According to r²SCAN+rVV10, ZnTi2Sn2O7 in C2/c has an elastic constant (C11) of 90.0 GPa, an elastic constant (C12) of 7.8 GPa, an elastic constant (C13) of 37.5 GPa, an elastic constant (C22) of 40.8 GPa, an elastic constant (C23) of 18.4 GPa and an elastic constant (C33) of 73.5 GPa.
According to DFT (r2SCAN), BiCd3GaO6 in R3m has a mean Bader charge (Bi) of 1.93 e, a mean Bader charge (Cd) of 1.25 e, a mean Bader charge (Ga) of 1.91 e and a mean Bader charge (O) of -1.26 e.